Computed values

cubic BAs (F-43m), screw-oriented perfect dislocation, Burgers vector 1/2⟨110⟩, line along ⟨110⟩, core structure: shuffle set, in the middle of a six-membered ring, dipole array with cores 17 Å apart | DFT-r2SCAN (remark: not checked against measurements) | smallest B-As bond distance in the core region 1.96 Å | d_max(B–As) at the core 2.36 Å